DFT results

cesium lithium silver bromide (Cs₂LiAgBr₄) (P4mm, No. 99) by DFT (PBEsol) -> shear modulus (Hill average) 5.25 GPa, Young's modulus (Hill average) 14.29 GPa, elastic constant C11 24.28 GPa, elastic constant C12 22.27 GPa, elastic constant C13 6.98 GPa, elastic constant C33 33.20 GPa